First-principles data

At the DFT-HSE06 level, Ag2ZnSiSe2S2 [Pc] (remark: doubtful: it includes the strain energy of another functional's geometry) shows an energy of mixing from Ag2ZnSiS4 and Ag2ZnSiSe4 in the Pmn21 structure of 1.564 meV/atom.
At the DFT-HSE06 level, Ag4Zn2Si2Se3S5 [P1] (remark: doubtful: it includes the strain energy of another functional's geometry) shows an energy of mixing from Ag2ZnSiS4 and Ag2ZnSiSe4 in the Pmn21 structure of -0.236 meV/atom.
According to DFT-HSE06, Ag2ZnSiSe3S [Pmn21] (remark: doubtful: it includes the strain energy of another functional's geometry) has an energy of mixing from Ag2ZnSiS4 and Ag2ZnSiSe4 in the Pmn21 structure of -4.739 meV/atom.